DFT results

Q: What does DFT-r2SCAN give for an O atom (neighbours Ga at 1.88 Å (which has 4 O), Zn at 1.91 Å (4 O), Zn at 1.94 Å (4 O), Zn at 2.35 Å (4 O); 2.41 Å from the defect) at interstitial H (charge -1; as H on metal; nearest metals Zn at 1.7 Å, Ga at 1.8 Å, Zn at 2.6 Å, Ga at 2.7 Å and Zn at 2.7 Å) in amorphous Ga-Zn-O with Ga:Zn = 1:1 (remark: not checked against measurements; a learned potential made the glass; usually not the lowest form at this charge; without the cell's charged background, about 0.2 eV higher per unit of positive charge; with the core hole its sign may differ)?
A: The ΔE_B(O 1s, initial state) with respect to the pristine-film O average is -0.32 eV and the initial-state O 1s core-level shift (CLS) from the same atom's binding energy in the pristine structure is -0.98 eV.

Task: estimate the DFT-r2SCAN result for an O atom (bonded to 1 In, 2 Ga and 1 Zn; 2.46 Å from the defect) at an O vacancy holding one H (charge -1; as H on metal; the missing O was bonded to 2 In, 1 Ga and 1 Zn; nearest metals Ga at 1.9 Å, Zn at 2.1 Å, In at 2.2 Å, In at 2.4 Å and In at 3.6 Å) in non-crystalline In–Ga–Zn oxide with [In]:[Ga]:[Zn] = 3:2:1 (remark: not checked against measurements; a learned potential made the glass; it may ionize in a larger cell; metals trap two of the electrons, and in HSE06 such forms are almost never as stable as charge +1; without the cell's charged background, about 0.2 eV higher per unit of positive charge; with the core hole its sign may differ).
Answer: ΔE_B(O 1s, initial state) with respect to the pristine-film O average 0.38 eV and initial-state O 1s core-level shift (CLS) from the same atom's binding energy in the pristine structure -0.04 eV

Task: estimate the DFT-r2SCAN result for an O atom (bonded to 2 In and 1 Ga; 1.72 Å from the defect) at interstitial H (charge -1; as a hydroxyl; nearest metals Ga at 2.4 Å, In at 2.6 Å, In at 2.7 Å, In at 2.7 Å and In at 3.2 Å) in non-crystalline In–Ga–Zn oxide with [In]:[Ga]:[Zn] = 10:1:1 (remark: not checked against measurements; a learned potential made the glass; metals trap two of the electrons, and in HSE06 such forms are almost never as stable as charge +1; includes a lasting rearrangement of the glass; without the cell's charged background, about 0.2 eV higher per unit of positive charge; with the core hole its sign may differ).
Answer: ΔE_B(O 1s, initial state) with respect to the pristine-film O average 0.37 eV and initial-state O 1s core-level shift (CLS) from the same atom's binding energy in the pristine structure 0.32 eV

Q: What does DFT-r2SCAN give for an O atom (bonded to 4 In; 2.70 Å from the defect) at an O vacancy holding one H (charge -1; as H on metal; the missing O was bonded to 3 In and 1 Zn; nearest metals In at 1.8 Å, In at 2.3 Å, Zn at 2.7 Å, In at 3.7 Å and In at 3.8 Å) in amorphous In-Zn-O with In:Zn = 2:1 (remark: not checked against measurements; a learned potential made the glass; it may ionize in a larger cell; metals trap two of the electrons, and in HSE06 such forms are almost never as stable as charge +1; without the cell's charged background, about 0.2 eV higher per unit of positive charge; with the core hole its sign may differ)?
A: The ΔE_B(O 1s, initial state) with respect to the pristine-film O average is 0.17 eV and the initial-state O 1s core-level shift (CLS) from the same atom's binding energy in the pristine structure is 0.23 eV.

Task: estimate the DFT-r2SCAN result for an O atom (bonded to 3 Ga; 3.31 Å from the defect) at an O vacancy holding one H (charge -1; as H on metal; the missing O was bonded to 2 Ga and 1 Zn; nearest metals Ga at 1.3 Å, Ga at 1.7 Å, Zn at 2.1 Å, Ga at 3.0 Å and Ga at 3.5 Å) in non-crystalline In–Ga–Zn oxide with [In]:[Ga]:[Zn] = 1:4:1 (remark: not checked against measurements; a learned potential made the glass; metals trap two of the electrons, and in HSE06 such forms are almost never as stable as charge +1; without the cell's charged background, about 0.2 eV higher per unit of positive charge; with the core hole its sign may differ).
Answer: ΔE_B(O 1s, initial state) with respect to the pristine-film O average -0.36 eV and initial-state O 1s core-level shift (CLS) from the same atom's binding energy in the pristine structure -0.25 eV

Task: estimate the DFT-r2SCAN result for an O atom (bonded to 2 Ga and 1 Zn; to 1 In, 1 Ga and 1 Zn without the defect; 2.12 Å from the defect) at an O vacancy holding one H (charge -1; as H on metal; the missing O was bonded to 1 In, 2 Ga and 1 Zn; nearest metals Zn at 1.9 Å, Ga at 1.9 Å, In at 2.5 Å, Ga at 2.9 Å and Ga at 3.1 Å) in glassy InGaZnO4 (remark: not checked against measurements; a learned potential made the glass; it may ionize in a larger cell; metals trap two of the electrons, and in HSE06 such forms are almost never as stable as charge +1; includes a lasting rearrangement of the glass; without the cell's charged background, about 0.2 eV higher per unit of positive charge; with the core hole its sign may differ).
Answer: ΔE_B(O 1s, initial state) with respect to the pristine-film O average -0.20 eV and initial-state O 1s core-level shift (CLS) from the same atom's binding energy in the pristine structure 0.07 eV

Task: estimate the DFT-r2SCAN result for an O atom (bonded to 3 Ga; 2.52 Å from the defect) at interstitial H (charge -1; as H on metal; nearest metals In at 1.8 Å, Ga at 1.9 Å, In at 2.5 Å, Zn at 2.6 Å and In at 3.2 Å) in non-crystalline In–Ga–Zn oxide with [In]:[Ga]:[Zn] = 2:3:1 (remark: not checked against measurements; a learned potential made the glass; usually not the lowest form at this charge; without the cell's charged background, about 0.2 eV higher per unit of positive charge; with the core hole its sign may differ).
Answer: ΔE_B(O 1s, initial state) with respect to the pristine-film O average 0.05 eV and initial-state O 1s core-level shift (CLS) from the same atom's binding energy in the pristine structure -0.10 eV

Q: What does DFT-r2SCAN give for an O atom (neighbours Zn at 1.96 Å (which has 4 O), Zn at 2.01 Å (4 O), Zn at 2.02 Å (4 O), In at 2.13 Å (5 O)) in amorphous In-Zn-O with In:Zn = 1:2 (quenched sample no. 6, free of defects) (remark: not checked against measurements; a learned potential made the glass)?
A: The ΔE_B(O 1s, initial state) with respect to the pristine-film O average is 0.27 eV.

Q: What does DFT-r2SCAN give for an O atom (bonded to 2 Ga and 1 Zn; 3.90 Å from the defect) at interstitial H (charge -1; as a hydroxyl; nearest metals Ga at 2.3 Å, Zn at 2.4 Å, Ga at 2.6 Å, Ga at 3.1 Å and Zn at 3.2 Å) in amorphous Ga-Zn-O with Ga:Zn = 5:1 (remark: not checked against measurements; a learned potential made the glass; metals trap two of the electrons; without the cell's charged background, about 0.2 eV higher per unit of positive charge; with the core hole its sign may differ)?
A: The ΔE_B(O 1s, initial state) with respect to the pristine-film O average is -0.06 eV and the initial-state O 1s core-level shift (CLS) from the same atom's binding energy in the pristine structure is 0.03 eV.

Task: estimate the DFT-r2SCAN result for an O atom (bonded to 3 Ga; 3.10 Å from the defect) at an O vacancy (charge +2; the missing O was bonded to 2 Ga and 2 Zn; nearest metals Ga at 2.1 Å, Ga at 2.3 Å, Zn at 2.4 Å, Zn at 2.7 Å and Ga at 3.6 Å) in amorphous Ga-Zn-O with Ga:Zn = 2:1 (remark: not checked against measurements; a learned potential made the glass; without the cell's charged background, about 0.2 eV higher per unit of positive charge; with the core hole its sign may differ).
Answer: ΔE_B(O 1s, initial state) with respect to the pristine-film O average -0.26 eV and initial-state O 1s core-level shift (CLS) from the same atom's binding energy in the pristine structure 0.27 eV

Task: estimate the DFT-r2SCAN result for an O atom (bonded to 1 In and 3 Zn; 1.66 Å from the defect) at interstitial H (charge -1; as a hydroxyl; nearest metals Zn at 2.4 Å, Zn at 2.4 Å, Zn at 2.7 Å, Zn at 2.7 Å and Zn at 3.0 Å) in amorphous In-Zn-O with In:Zn = 1:5 (remark: not checked against measurements; a learned potential made the glass; it may ionize in a larger cell; metals trap two of the electrons, and in HSE06 such forms are almost never as stable as charge +1; includes a lasting rearrangement of the glass; without the cell's charged background, about 0.2 eV higher per unit of positive charge; with the core hole its sign may differ).
Answer: ΔE_B(O 1s, initial state) with respect to the pristine-film O average -0.04 eV and initial-state O 1s core-level shift (CLS) from the same atom's binding energy in the pristine structure 0.00 eV

Task: estimate the DFT-r2SCAN result for an O atom (bonded to 1 In and 2 Ga; 2.63 Å from the defect) at interstitial H (charge -1; as H on metal; nearest metals Ga at 1.6 Å, In at 2.3 Å, Ga at 3.0 Å, In at 3.1 Å and Ga at 3.2 Å) in amorphous In-Ga-O with In:Ga = 1:5 (remark: not checked against measurements; a learned potential made the glass; usually not the lowest form at this charge; without the cell's charged background, about 0.2 eV higher per unit of positive charge; with the core hole its sign may differ).
Answer: ΔE_B(O 1s, initial state) with respect to the pristine-film O average 0.09 eV and initial-state O 1s core-level shift (CLS) from the same atom's binding energy in the pristine structure 0.07 eV

Q: What does DFT-r2SCAN give for an O atom (bonded to 2 In, 1 Ga and 1 Zn; 3.04 Å from the defect) at an O vacancy (charge 0; the missing O was bonded to 2 In, 1 Ga and 1 Zn; nearest metals In at 1.7 Å, Zn at 1.9 Å, Ga at 2.1 Å, In at 2.7 Å and Zn at 3.7 Å) in non-crystalline In–Ga–Zn oxide with [In]:[Ga]:[Zn] = 2:1:3 (remark: not checked against measurements; a learned potential made the glass; with the core hole its sign may differ)?
A: The ΔE_B(O 1s, initial state) with respect to the pristine-film O average is -0.07 eV and the initial-state O 1s core-level shift (CLS) from the same atom's binding energy in the pristine structure is 0.23 eV.

Task: estimate the DFT-r2SCAN result for an O atom (bonded to 2 In, 1 Ga and 1 Zn; 3.36 Å from the defect) at an O vacancy holding one H (charge +1; as H on metal; the missing O was bonded to 2 In, 1 Ga and 1 Zn; nearest metals Ga at 1.9 Å, In at 2.3 Å, Zn at 2.5 Å, In at 2.7 Å and In at 3.9 Å) in non-crystalline In–Ga–Zn oxide with [In]:[Ga]:[Zn] = 4:1:1 (remark: not checked against measurements; a learned potential made the glass; without the cell's charged background, about 0.2 eV higher per unit of positive charge; with the core hole its sign may differ).
Answer: ΔE_B(O 1s, initial state) with respect to the pristine-film O average 0.32 eV and initial-state O 1s core-level shift (CLS) from the same atom's binding energy in the pristine structure 0.14 eV

Q: What does DFT-r2SCAN give for an O atom (bonded to 2 In and 2 Ga; to 1 In and 2 Ga without the defect; 2.49 Å from the defect) at an O vacancy holding one H (charge -1; as H on metal; the missing O was bonded to 2 In and 1 Ga; nearest metals In at 1.9 Å, In at 1.9 Å, Ga at 1.9 Å, In at 3.3 Å and Ga at 3.5 Å) in amorphous In-Ga-O with In:Ga = 1:2 (remark: not checked against measurements; a learned potential made the glass; metals trap two of the electrons, and in HSE06 such forms are almost never as stable as charge +1; without the cell's charged background, about 0.2 eV higher per unit of positive charge; with the core hole its sign may differ)?
A: The ΔE_B(O 1s, initial state) with respect to the pristine-film O average is -0.47 eV and the initial-state O 1s core-level shift (CLS) from the same atom's binding energy in the pristine structure is 0.20 eV.

Q: What does DFT-r2SCAN give for an O atom (bonded to 4 In; to 3 In without the defect; 3.23 Å from the defect) at interstitial H (charge -1; as a hydroxyl; nearest metals In at 2.6 Å, In at 3.0 Å, In at 3.0 Å, In at 3.3 Å and In at 3.3 Å) in amorphous In-Zn-O with In:Zn = 5:1 (remark: not checked against measurements; a learned potential made the glass; the structure isn't a minimum in HSE06; it may ionize in a larger cell; metals trap two of the electrons, and in HSE06 such forms are almost never as stable as charge +1; includes a lasting rearrangement of the glass; without the cell's charged background, about 0.2 eV higher per unit of positive charge; with the core hole its sign may differ)?
A: The ΔE_B(O 1s, initial state) with respect to the pristine-film O average is 0.17 eV and the initial-state O 1s core-level shift (CLS) from the same atom's binding energy in the pristine structure is 0.34 eV.

Task: estimate the DFT-r2SCAN result for an O atom (bonded to 3 Ga; 3.87 Å from the defect) at an O vacancy (charge 0; the missing O was bonded to 1 In, 1 Ga and 1 Zn; nearest metals Ga at 1.7 Å, In at 1.8 Å, Zn at 1.9 Å, Ga at 3.7 Å and In at 4.0 Å) in non-crystalline In–Ga–Zn oxide with [In]:[Ga]:[Zn] = 1:2:1 (remark: not checked against measurements; a learned potential made the glass; with the core hole its sign may differ).
Answer: ΔE_B(O 1s, initial state) with respect to the pristine-film O average 0.19 eV and initial-state O 1s core-level shift (CLS) from the same atom's binding energy in the pristine structure 0.02 eV

Q: What does DFT-r2SCAN give for an O atom (bonded to 4 In; 3.47 Å from the defect) at an O vacancy holding one H (charge +1; as H on metal; the missing O was bonded to 2 In and 2 Zn; nearest metals Zn at 1.7 Å, Zn at 1.8 Å, In at 2.5 Å, In at 2.7 Å and Zn at 3.6 Å) in amorphous In-Ga-Zn oxide (In:Ga:Zn = 3:1:1) (remark: not checked against measurements; a learned potential made the glass; without the cell's charged background, about 0.2 eV higher per unit of positive charge; with the core hole its sign may differ)?
A: The ΔE_B(O 1s, initial state) with respect to the pristine-film O average is 0.76 eV and the initial-state O 1s core-level shift (CLS) from the same atom's binding energy in the pristine structure is 0.15 eV.

Q: What does DFT-r2SCAN give for an O atom (bonded to 3 In; to 4 In without the defect; 1.62 Å from the defect) at an O vacancy (charge +2; the missing O was bonded to 3 In; nearest metals In at 2.1 Å, In at 2.2 Å, In at 2.4 Å, In at 2.8 Å and In at 3.3 Å) in amorphous In2O3 (remark: not checked against measurements; a learned potential made the glass; without the cell's charged background, about 0.2 eV higher per unit of positive charge; with the core hole its sign may differ)?
A: The ΔE_B(O 1s, initial state) with respect to the pristine-film O average is 0.01 eV and the initial-state O 1s core-level shift (CLS) from the same atom's binding energy in the pristine structure is 0.64 eV.

Q: What does DFT-r2SCAN give for an O atom (bonded to 2 In and 1 Ga; 3.89 Å from the defect) at an O vacancy holding one H (charge -1; as H on metal; the missing O was bonded to 2 In and 2 Ga; nearest metals In at 1.9 Å, Ga at 2.1 Å, In at 2.2 Å, Ga at 2.3 Å and Ga at 3.4 Å) in amorphous In-Ga-O with In:Ga = 2:1 (remark: not checked against measurements; a learned potential made the glass; it may ionize in a larger cell; metals trap two of the electrons, and in HSE06 such forms are almost never as stable as charge +1; includes a lasting rearrangement of the glass; without the cell's charged background, about 0.2 eV higher per unit of positive charge; with the core hole its sign may differ)?
A: The ΔE_B(O 1s, initial state) with respect to the pristine-film O average is -0.15 eV and the initial-state O 1s core-level shift (CLS) from the same atom's binding energy in the pristine structure is 0.10 eV.

Task: estimate the DFT-r2SCAN result for an O atom (bonded to 1 Ga and 3 Zn; 3.61 Å from the defect) at interstitial H (charge +1; as a hydroxyl; nearest metals Zn at 2.4 Å, Zn at 2.5 Å, Zn at 2.6 Å, Zn at 2.8 Å and Zn at 2.8 Å) in amorphous Ga-Zn-O with Ga:Zn = 1:5 (remark: not checked against measurements; a learned potential made the glass; without the cell's charged background, about 0.2 eV higher per unit of positive charge; with the core hole its sign may differ).
Answer: ΔE_B(O 1s, initial state) with respect to the pristine-film O average -0.11 eV and initial-state O 1s core-level shift (CLS) from the same atom's binding energy in the pristine structure 0.08 eV

Q: What does DFT-r2SCAN give for an O atom (bonded to 3 Ga; 3.29 Å from the defect) at interstitial H (charge +1; as a hydroxyl; nearest metals Ga at 2.4 Å, Ga at 2.4 Å, Ga at 2.6 Å, Ga at 2.7 Å and Ga at 3.4 Å) in glassy Ga2O3 (remark: not checked against measurements; a learned potential made the glass; without the cell's charged background, about 0.2 eV higher per unit of positive charge; with the core hole its sign may differ)?
A: The ΔE_B(O 1s, initial state) with respect to the pristine-film O average is 0.16 eV and the initial-state O 1s core-level shift (CLS) from the same atom's binding energy in the pristine structure is 0.11 eV.

Task: estimate the DFT-r2SCAN result for an O atom (bonded to 4 In; 3.12 Å from the defect) at an O vacancy holding one H (charge +1; as H on metal; the missing O was bonded to 3 In and 1 Ga; nearest metals In at 2.1 Å, Ga at 2.2 Å, In at 2.2 Å, In at 2.5 Å and In at 3.4 Å) in amorphous In-Ga oxide (In:Ga = 3:1) (remark: not checked against measurements; a learned potential made the glass; without the cell's charged background, about 0.2 eV higher per unit of positive charge; with the core hole its sign may differ).
Answer: ΔE_B(O 1s, initial state) with respect to the pristine-film O average -0.26 eV and initial-state O 1s core-level shift (CLS) from the same atom's binding energy in the pristine structure 0.09 eV

Q: What does DFT-r2SCAN give for an O atom (neighbours Ga at 1.81 Å (which has 4 O), Ga at 1.99 Å (4 O), In at 2.13 Å (4 O); 2.36 Å from the defect) at an O vacancy with one H 2.2 Å away (charge -1; as H on metal; the missing O was bonded to 2 Ga and 1 Zn; the metals nearest to the vacant site are Ga at 1.6 Å, Zn at 1.7 Å, Ga at 2.7 Å, Zn at 3.1 Å and Zn at 3.2 Å) in non-crystalline In–Ga–Zn oxide with [In]:[Ga]:[Zn] = 1:1:2 (remark: not checked against measurements; a learned potential made the glass; metals trap two of the electrons, and in HSE06 such forms are almost never as stable as charge +1; includes a lasting rearrangement of the glass; without the cell's charged background, about 0.2 eV higher per unit of positive charge; with the core hole its sign may differ)?
A: The ΔE_B(O 1s, initial state) with respect to the pristine-film O average is -0.18 eV and the initial-state O 1s core-level shift (CLS) from the same atom's binding energy in the pristine structure is -0.97 eV.